Simulation summary

cubic V3Cr [Fm-3m] was studied in SCAN, where its atomic volume equals 12.5 Å³/atom.